DFT results

CuAu-ordered GaInSb2 (P-4m2, #115)
functional: PET-OMat-S (machine-learned potential)
atomic volume: 33.2 Å³/atom